Computed values

formula; case; theory; remark; ΔE_ads (negative means binding) [eV]
WF6 adsorbed on α-cristobalite SiO2(101) with 4.9 Si-CH3 per nm²; coverage 0.61 per nm², intact; rev-vdW-DF2//r2SCAN+rVV10; "not checked against measurements; at best metastable, as a reacted form is lower in r2SCAN+rVV10"; -0.19